Calculated properties

When Ru on the Ir site in strontium iridium germanide SrIr₂Ge₂ [I4/mmm] (substitution level 1/10) is calculated with optB88-vdW, the DOS within ~0.4 eV of EF is 0.294 states/eV per atom.